Q: What does r2SCAN+U give for cobalt(II) fluoride (CoF2) in Fm-3m?
A: The enthalpy of formation is -2.33 eV/atom.
As measured, CoF2 (P42/mnm) has a formation enthalpy of -692 kJ/mol (single crystal, 298 K).

Task: estimate the DFT-r2SCAN result for YRhW3O12 in R-3.
Answer: enthalpy of formation -2.33 eV/atom

Q: What does DFT-r2SCAN give for V2O3 in Fddd?
A: The shear modulus of elasticity is 97 GPa and the elastic modulus (E) is 238 GPa.
As measured, V2O3 (α-Al2O3 type (trigonal), R-3c) has a shear modulus of 80.18 GPa (single crystal, 273 K, Hill average, ultrasonic pulse).

Q: What does r2SCAN+rVV10 give for trinickel diarsenide (Ni3As2) in Cmcm?
A: The enthalpy of formation is -0.29 eV/atom.

Task: estimate the DFT-r2SCAN result for Ca4Y2Mn3Al9 in P-3m1.
Answer: average volume per atom 20.6 Å3/atom

Task: estimate the DFT-r2SCAN result for Co4RhPt3 in P4/mmm.
Answer: largest site-resolved magnetic moment 2.23 μB, saturation magnetisation μ_0M_s 1.15 T, modulus of the electron spin polarization P(EF) 58 % and magnetic energy difference ΔE = E_other − EFM (lowest-energy other order) 57 meV per magnetic atom

Task: estimate the DFT-r2SCAN result for AlO(NO3) in P6_1.
Answer: B0 27 GPa

Task: estimate the DFT-r2SCAN result for Ru2FeAl in P4/mmm.
Answer: average volume per atom 13.1 Å3/atom